According to r2SCAN meta-GGA, CrSrN2 [P2_1/c, No. 14] has a maximum atomic magnetic moment μ_max of 1.14 Bohr magnetons, a J_s of 0.00 T and a FM stabilisation energy against the most favourable competing order of -102 meV per magnetic atom. According to r2SCAN meta-GGA, Be3BaB [P6_3/mmc, No. 194] (remark: the magnetic order is undecided) has a maximum atomic magnetic moment μ_max of 0.08 Bohr magnetons, a J_s of 0.05 T and a magnitude of the spin polarization at the Fermi level of 11 %. According to r²SCAN+U+rVV10, Co2NaO4 [P2_1/m, No. 11] has a maximum atomic magnetic moment μ_max of 1.04 Bohr magnetons, a J_s of 0.00 T and a FM stabilisation energy against the most favourable competing order of -18 meV per magnetic atom. Measurements on Na0.5CoO2 (alloy, Pmmn) find an ordered moment of 0.34 μB (for Co, Co1 site (larger moment), low temperature, neutron diffraction). According to r2SCAN meta-GGA, Ru2VSi [Fm-3m] (remark: the magnetic order is undecided) has a maximum atomic magnetic moment μ_max of 0.94 Bohr magnetons, a J_s of 0.00 T, a magnitude of the spin polarization at the Fermi level of 0.00 % and a FM stabilisation energy against the most favourable competing order of -3 meV per magnetic atom. At the r2SCAN meta-GGA level, Rh2Ni3 [Immm, No. 71] shows a maximum atomic magnetic moment μ_max of 0.97 Bohr magnetons, a J_s of 0.86 T, a magnitude of the spin polarization at the Fermi level of 62 % and a FM stabilisation energy against the most favourable competing order of 52 meV per magnetic atom. At the r2SCAN meta-GGA level, Nb8CoO9 [Pmmm, No. 47] shows a maximum atomic magnetic moment μ_max of 1.97 Bohr magnetons, a J_s of 0.00 T, a magnitude of the spin polarization at the Fermi level of 0.00 % and a FM stabilisation energy against the most favourable competing order of -12.4 meV per magnetic atom. At the r²SCAN+rVV10 level, Ce3CBi [Pm-3m, No. 221] (remark: the magnetic order is undecided) shows a maximum atomic magnetic moment μ_max of 0.78 Bohr magnetons, a J_s of 0.27 T, a magnitude of the spin polarization at the Fermi level of 49 % and a FM stabilisation energy against the most favourable competing order of 2.7 meV per magnetic atom. According to r2SCAN meta-GGA, MoPt2-type VPt2 [Immm] has a maximum atomic magnetic moment μ_max of 1.11 Bohr magnetons, a J_s of 0.00 T, a magnitude of the spin polarization at the Fermi level of 0.00 % and a FM stabilisation energy against the most favourable competing order of -53 meV per magnetic atom. At the r2SCAN meta-GGA level, Sr2CuB2O6 [P2_1/c, No. 14] (remark: the magnetic order is undecided) shows a maximum atomic magnetic moment μ_max of 0.66 Bohr magnetons, a J_s of 0.09 T and a FM stabilisation energy against the most favourable competing order of 0.0 meV per magnetic atom. At the r2SCAN meta-GGA level, Zr6PaGdO16 [P1, No. 1] (remark: the magnetic order is undecided) shows a maximum atomic magnetic moment μ_max of 6.82 Bohr magnetons, a J_s of 0.27 T and a FM stabilisation energy against the most favourable competing order of 0.0 meV per magnetic atom. At the r²SCAN+rVV10 level, Os2Sn3Ti3O16 [Pmm2, No. 25] shows a maximum atomic magnetic moment μ_max of 0.77 Bohr magnetons and a J_s of 0.00 T. At the r²SCAN+U+rVV10 level, tricobalt tetraoxide [C2/m, No. 12] shows a maximum atomic magnetic moment μ_max of 2.56 Bohr magnetons, a J_s of 0.00 T, a magnitude of the spin polarization at the Fermi level of 0.00 % and a FM stabilisation energy against the most favourable competing order of -42 meV per magnetic atom. Experiment gives Co3O4 (Fd-3m) an ordered moment of 3.25 μB (for Co, 4.2 K, Co2+ site). According to r2SCAN meta-GGA, Tl2MgRh3O8 [P63/mmc] (remark: the magnetic order is undecided) has a maximum atomic magnetic moment μ_max of 0.19 Bohr magnetons, a J_s of 0.00 T, a magnitude of the spin polarization at the Fermi level of 0.00 % and a FM stabilisation energy against the most favourable competing order of -2 meV per magnetic atom. According to r2SCAN meta-GGA, Sr3VO5 [P4/ncc] (remark: the magnetic order is undecided) has a maximum atomic magnetic moment μ_max of 0.71 Bohr magnetons, a J_s of 0.08 T and a FM stabilisation energy against the most favourable competing order of 0.0 meV per magnetic atom. According to r2SCAN meta-GGA, CaLa2O2 [I4/mmm] has a maximum atomic magnetic moment μ_max of 0.16 Bohr magnetons, a J_s of 0.09 T and a magnitude of the spin polarization at the Fermi level of 1 %. At the r2SCAN meta-GGA level, HfSc3N [P-3m1, No. 164] shows a maximum atomic magnetic moment μ_max of 0.38 Bohr magnetons, a J_s of 0.00 T, a magnitude of the spin polarization at the Fermi level of 0.00 % and a FM stabilisation energy against the most favourable competing order of -6 meV per magnetic atom. At the r2SCAN meta-GGA level, Ir24CuO52 [C2/m, No. 12] shows a maximum atomic magnetic moment μ_max of 0.40 Bohr magnetons, a J_s of 0.00 T, a magnitude of the spin polarization at the Fermi level of 0.00 % and a FM stabilisation energy against the most favourable competing order of -11 meV per magnetic atom. At the r2SCAN meta-GGA level, KAg3Ru2S6O24 [P-1, No. 2] shows a maximum atomic magnetic moment μ_max of 1.06 Bohr magnetons, a J_s of 0.00 T and a FM stabilisation energy against the most favourable competing order of -16 meV per magnetic atom. According to r²SCAN+U, Ni2BiLi3O6 [Fddd, No. 70] has a maximum atomic magnetic moment μ_max of 1.68 Bohr magnetons, a J_s of 0.00 T and a FM stabilisation energy against the most favourable competing order of -41 meV per magnetic atom. According to r2SCAN meta-GGA, PdRuV2 [P4/nmm, No. 129] has a maximum atomic magnetic moment μ_max of 1.25 Bohr magnetons, a J_s of 0.00 T, a magnitude of the spin polarization at the Fermi level of 0.00 % and a FM stabilisation energy against the most favourable competing order of -26 meV per magnetic atom. According to r2SCAN meta-GGA, Ba24InSb7B8O24 [P-3m1, No. 164] has a maximum atomic magnetic moment μ_max of 0.61 Bohr magnetons, a J_s of 0.00 T and a FM stabilisation energy against the most favourable competing order of -3 meV per magnetic atom. At the r2SCAN meta-GGA level, Cr2LiN3 [P-3m1, No. 164] (remark: the magnetic order is undecided) shows a maximum atomic magnetic moment μ_max of 1.89 Bohr magnetons, a J_s of 0.00 T, a magnitude of the spin polarization at the Fermi level of 0.00 % and a FM stabilisation energy against the most favourable competing order of -1 meV per magnetic atom. At the r²SCAN+rVV10 level, rhenium tetrabromide [C2/m, No. 12] shows a maximum atomic magnetic moment μ_max of 1.06 Bohr magnetons, a J_s of 0.00 T and a FM stabilisation energy against the most favourable competing order of -62 meV per magnetic atom. According to r2SCAN meta-GGA, Y7Cr8O24 [Pm] (remark: the magnetic order is undecided) has a maximum atomic magnetic moment μ_max of 2.11 Bohr magnetons, a J_s of 0.00 T and a FM stabilisation energy against the most favourable competing order of -12 meV per magnetic atom. According to r2SCAN meta-GGA, Ni8La16O33 [I-4, No. 82] has a maximum atomic magnetic moment μ_max of 1.53 Bohr magnetons, a J_s of 0.00 T, a magnitude of the spin polarization at the Fermi level of 3 % and a FM stabilisation energy against the most favourable competing order of -22 meV per magnetic atom. According to r²SCAN+rVV10, NiTa2S6 [P-31m, No. 162] has a maximum atomic magnetic moment μ_max of 1.33 Bohr magnetons, a J_s of 0.00 T and a FM stabilisation energy against the most favourable competing order of -5 meV per magnetic atom. At the r²SCAN+U+rVV10 level, Cu3O2(O2) [C2/c] shows a maximum atomic magnetic moment μ_max of 0.63 Bohr magnetons, a J_s of 0.00 T and a FM stabilisation energy against the most favourable competing order of -47.3 meV per magnetic atom. At the r²SCAN+rVV10 level, gadolinium(III) oxide [P6_3mc, No. 186] (remark: the magnetic order is undecided) shows a maximum atomic magnetic moment μ_max of 6.84 Bohr magnetons, a J_s of 0.00 T and a FM stabilisation energy against the most favourable competing order of -5 meV per magnetic atom. According to r2SCAN meta-GGA, Mg11Y2Si [P4/nmm, No. 129] (remark: the magnetic order is undecided) has a maximum atomic magnetic moment μ_max of 0.13 Bohr magnetons, a J_s of 0.02 T and a magnitude of the spin polarization at the Fermi level of 7 %. At the HSE06 hybrid DFT level, CaLa2Co2ThO8 [P4/mmm] shows a maximum atomic magnetic moment μ_max of 2.50 Bohr magnetons, a J_s of 0.00 T and a FM stabilisation energy against the most favourable competing order of -93 meV per magnetic atom. According to r²SCAN+U, HfThCu7Ba16Te7O48 [Amm2, No. 38] (remark: the magnetic order is undecided) has a maximum atomic magnetic moment μ_max of 0.72 Bohr magnetons, a J_s of 0.01 T and a FM stabilisation energy against the most favourable competing order of -10 meV per magnetic atom. At the r2SCAN meta-GGA level, Nb20HfGdLi2O32 [P1, No. 1] shows a maximum atomic magnetic moment μ_max of 6.86 Bohr magnetons, a J_s of 0.00 T and a FM stabilisation energy against the most favourable competing order of -3 meV per magnetic atom.